DFT results

| Compound | Space group | Theory | Lattice parameter a [Å] | Unit cell dimension c [Å] |
|---|---|---|---|---|
| rhombohedral Mg<sub>2</sub>MnS<sub>8</sub>Sc<sub>3</sub> | R-3m | r2SCAN | 7.494 | 18.23 |